BaY2SeS2 in C2/m, no. 12; DFT (PBEsol); average DOS within approximately ±0.4 eV of the Fermi level 0.377 states/eV per atom; enthalpy of mixing ΔH_mix from the P-3m1 end members BaY2S3 and BaY2Se3 3.318 meV per atom
CdZn4Te5 in Cm, neutral Zn vacancy (site 4 of 4), 30-atom cell, from the pure elements; r²SCAN+D4 (remark: doubtful: it includes the strain energy of another functional's geometry); formation enthalpy 2.73 eV
HfSeHBr in R3m, sheet, 3 layers; DFT-LDA (remark: doubtful); ionization potential (IP) 6.28 eV
InAl3As2Sb2 in R3m, no. 160, (11-20) surface, 8.5 Å slab; r2SCAN meta-GGA; surface energy per unit area 0.61 J/m2
Li2O in Pnma, (010) surface, 9.3 Å film; DFT-LDA (remark: doubtful: it includes the strain energy of another functional's geometry); surface energy per unit area 0.99 J/m2
intermetallic Pd4In3 in R-3, no. 148, Pb-for-In substitution (PbIn), 1 of 12 replaced; BEEF-vdW; average DOS within approximately ±0.4 eV of the Fermi level 0.352 states/eV per atom
zirconium titanium molybdenum nitride Zr2TiMo3N6 in P312, no. 149, neutral Mo vacancy defect (VMo) (site 2 of 3), vs. pure elements, 36 atoms/cell; SevenNet-0 (machine-learned potential); formation enthalpy 1.98 eV
Sr2TeH2 in C2/m, no. 12; r2SCAN meta-GGA; atomic volume 22.7 A^3/atom